Computed values

niobium substituting for gallium at the 180-degree domain wall on (21-30) in wurtzite GaN, array of kinks spaced 2.5 cells apart on an IDB*, wall moves as the kinks move, defect of charge +2, wall area 87 Å²/defect | r2SCAN on r2SCAN+rVV10 geometries (remark: not checked against measurements) | intrinsic domain-wall motion barrier (no defect) for the same wall area 1.135 eV